First-principles data

HfPt2S2Se4 (space group C2/m), sheet, 2 layers by MS-PBEl → E_vac − E_VBM 5.55 eV
HfZrGe (space group P-62m) by DFT-r2SCAN → crystallographic density Dx 9.538 g/cm^3, average nearest-neighbour interatomic distance 2.791 Å, a 7.411 Å, c-axis lattice parameter 3.760 Å, mean Zr–neighbor distance (4 nearest neighbors) 2.736 Å
CeSb (space group Fm-3m), (110) surface, 6.6 Å film by PET-OMat-S (machine-learned potential) → surface energy 0.59 J m⁻²
TaTe2H (space group R3m), Bi substituting for Te (site 2 of 2), 1 in 32 by r2SCAN+D3(BJ)-ATM → net spin magnetisation per cell 1 μB, largest atomic spin magnetic moment 0.196 μB
monoclinic WMo2Ge3Si3 (space group Cm, no. 8), neutral vacant Ge site (next to 3 Mo, 5 Si and 2 W), simulation box of 27 atoms by HSE12s → electronic density of states near the Fermi level (within about 0.4 eV) 0.331 states/eV per atom
monoclinic TiMo3Te8 (space group Cm, no. 8), I replacing Te (site 1 of 4), 1 out of 16 by rVV10 → substitutional energy -0.75 eV
triclinic Ti3Al7 (space group P-1, no. 2) by rev-vdW-DF2 → electronic density of states near the Fermi level (within about 0.4 eV) 0.466 states/eV per atom
tetragonal Fe4CoNi15 (space group P4/mmm, no. 123) by DFT (LDA) → electronic density of states near the Fermi level (within about 0.4 eV) 1.122 states/eV per atom, spin polarization near EF -60.93 %, largest atomic spin magnetic moment 2.764 μB
Co6NiGe4 (space group P3m1) by DFT-PBEsol → a 3.917 Å, c-axis lattice parameter 9.790 Å
monoclinic Sr2Ag2Ge(010) surface (space group C2/c, no. 15), film thickness 6.0 Å by rev-vdW-DF2 → electronic density of states near the Fermi level (within about 0.2 eV) 0.698 states/eV per atom
monoclinic SnGeSi5C3 (space group Cm, no. 8) by DFT-PBEsol → formation energy 0.26 eV/atom
tetragonal TaPt4(101) surface (space group I4/m, no. 87), film thickness 13.3 Å by HISS → calculated electronic band gap 0.00 eV